Computed values

Al1 Fe3 Ti2 (P4/mmm) by r2SCAN → product of resistivity and electron mean free path along the least favourable axis 12.5 ×10⁻¹⁶ Ω m²
Cu2WSe4 (P-42m) by r2SCAN+rVV10 → computed E<sub>g</sub> 1.09 eV
F6 Na1 Rh1 Zn1 (P-31c) by r2SCAN → main component V<sub>zz</sub> of the EFG tensor at Na -0.103 ×10²¹ V/m², η<sub>Q</sub>(Na) 0.00, abs(C<sub>Q</sub>) for Na 0.260 MHz, highest Na NQR frequency 0.130 MHz, main component V<sub>zz</sub> of the EFG tensor at Zn 2.21 ×10²¹ V/m², η<sub>Q</sub>(Zn) 0.00
O1 S1 Y1 (Cmce) by r2SCAN → electron effective mass along c 0.38 m0, b-axis electron effective mass 0.38 m0, electron m* (∥ a) 25 m0